{"formula": "PtTe", "sg": "R3̄m", "case": "W on the Pt site, 1/14 substitution", "xc": "DFT-LDA", "average DOS within approximately ±0.4 eV of the Fermi level [states/eV per atom]": 0.463}
{"formula": "TiMo₆", "sg": "Fmmm", "xc": "r2SCAN meta-GGA", "volume [A^3/atom]": 15.7}
{"formula": "B2 VRu", "sg": "Pm3̄m", "case": "Cu on the vanadium site, x_Cu = 12.5%", "xc": "DFT (PBEsol)", "average DOS within approximately ±0.4 eV of the Fermi level [states/eV per atom]": 1.137}
{"formula": "Ru3Ge", "sg": "P63/mmc", "xc": "MS-B86bl", "volume [A^3/atom]": 13.7}
{"formula": "Mn₂FeCoN₄", "sg": "I4̄", "case": "Ni on the Mn site (site 1 of 2), 1/8 substitution", "xc": "r2SCAN meta-GGA", "a [angstrom]": 4.218, "unit-cell parameter c [angstrom]": 8.444, "⟨d⟩ from the doped site to its 4 NNs [angstrom]": 1.891, "volumetric strain based on volume per atom [%]": 0.170}
{"formula": "RuRh₂Ga₃", "sg": "P4/mmm", "xc": "PET-MAD-S 1.6 (machine-learned potential)", "polycrystalline shear modulus in the Voigt-Reuss-Hill approximation [GPa]": 82.42, "Hill-averaged Young's modulus [GPa]": 215.2, "elastic modulus C11 [GPa]": 287.3, "elastic modulus C12 [GPa]": 142.1, "elastic modulus C13 [GPa]": 120.7, "elastic modulus C33 [GPa]": 320.6}
{"formula": "CrAsSe", "sg": "P2₁3", "case": "neutral H interstitial, calculated in a cell of 24 atoms", "xc": "DFT (PBEsol)", "total magnetic moment per cell [Bohr magnetons]": 23}
{"formula": "SrCaPd₂P₂", "sg": "Pmm2", "xc": "r2SCAN meta-GGA", "θD^el [K]": 310.9}
{"formula": "Hf₂Zr₂TaS₁₀", "sg": "P3̄m1", "case": "neutral S vacancy defect (site 5 of 5), calculated in a cell of 45 atoms", "xc": "DFT-LDA", "average DOS within approximately ±0.4 eV of the Fermi level [states/eV per atom]": 0.354}
{"formula": "HfSn4S2Se8", "sg": "P3m1", "case": "P substituting for S (site 2 of 2), 12.5% P", "xc": "CAM-B3LYP", "calculated energy separation between the highest filled and lowest empty states [eV]": 2.483, "total magnetic moment per cell [Bohr magnetons]": 1, "largest atomic spin magnetic moment [Bohr magnetons]": 0.496}
{"formula": "TlCuBiCl6", "sg": "C2", "case": "(100) surface, 13.8 Å film", "xc": "r2SCAN meta-GGA", "specific surface energy [J m-2]": 0.17}
{"formula": "TiIrCoAl", "sg": "F4̄3m", "case": "Pt on the Ir site, 1/8 substitution", "xc": "BEEF-vdW", "remark": "doubtful: it includes the strain energy of another functional's geometry", "substitution energy E_sub [eV]": 0.27}
{"formula": "Nb2MoSe2Te4", "sg": "P3m1", "case": "Sb substituting for Te (site 3 of 4), 1 in 16", "xc": "rVV10", "substitution energy E_sub [eV]": 0.85}
{"formula": "Bi₅Se₈(001)", "sg": "F4̄3m", "case": "slab thickness = 6.0 Å", "xc": "HSE06 hybrid DFT", "average DOS within approximately ±0.2 eV of the Fermi level [states/eV per atom]": 0.360}
{"formula": "Hf₅TiN₆", "sg": "R32", "case": "neutral B interstitial, calculated in a cell of 48 atoms", "xc": "r2SCAN meta-GGA", "largest displacement of a host atom [angstrom]": 0.586}
{"formula": "PtF₄ (platinum(IV) fluoride)", "sg": "I4₁md", "xc": "rSCAN", "calculated band gap Eg [eV]": 1.83}